{"compound": "monoclinic Zn₂SnSiO₆", "space_group": "Cm", "method": "DFT-r2SCAN", "remark": "doubtful: it includes the strain energy of another functional's geometry", "E_mix (ref. ZnSnO₃ and ZnSiO₃, both C2/m) [meV/atom]": 71.96}